{"formula": "near-interfacial C atom occupying one Si site in a stack of SiO2 on the polar planes of 4H-SiC", "case": "1.3 Å into the amorphous SiO2 from interface 2, the C face, (000-1), of 4H-SiC against SiO2, at a site bonded to 4 O", "xc": "HSE06 hybrid DFT", "remark": "one site in one model; a metastable level; includes a wider rearrangement of the stack; involves a charge that breaks a bond of the interface's own; this method missed its lab check; includes rebonding", "ε_vert(-1 → -2) − E_VBM of 4H-SiC [eV]": 3.39, "lattice relaxation energy following the vertical -1 → -2 transition [eV]": 0.98, "ε_vert(-2 → -1) − E_VBM of 4H-SiC [eV]": 1.66, "lattice relaxation energy following the vertical -2 → -1 transition [eV]": 0.75, "mass-weighted displacement ΔQ between charge states -1 and -2 [amu^½ Å]": 10.9}